Computed values

1. BaNbSbO$_6$ (P312): PET-OMAD-S (machine-learned potential) volume 15.7 Å³/atom